PET-MAD-S 1.6 (machine-learned potential) run on V4Rh (C2/m), (001) surface, 15.7 Å film finished: surface formation energy = 2.8 J/m²
DFT (LDA) run on Sr4Te3 (R-3m), neutral Te interstitial, 28 atoms/cell finished: total spin magnetic moment of the cell = 0.006 Bohr magnetons, largest atomic spin magnetic moment = 0.001 Bohr magnetons